1. Zn₂CaAs₂ (space group P-3m1), Yb atom occupying a Ca lattice site: r²SCAN with HSE06 band edges unpaired electrons (charge +1) 1, unpaired electrons (charge 0) 0.00
2. Mg2ZnO3 (space group Cmc21), Li on Mg's site: r²SCAN with HSE06 band edges (remark: further charges may be stable) unpaired electrons (charge 0) 1, unpaired electrons (charge -1) 0.00
3. cubic spinel Ga₂ZnO₄, N atom occupying an O lattice site: r²SCAN with HSE06 band edges unpaired electrons (charge +3) 0.00, unpaired electrons (charge +2) 1, unpaired electrons (charge +1) 2, unpaired electrons (charge 0) 1, unpaired electrons (charge -1) 0.00
4. C₈H₄F₃N (space group P2₁/c), H-site vacancy, Wyckoff position 4e at (0.1, 0.15, 0.89): r²SCAN+rVV10 with HSE06 band edges unpaired electrons (charge +1) 0.00, unpaired electrons (charge 0) 1, unpaired electrons (charge -1) 0.00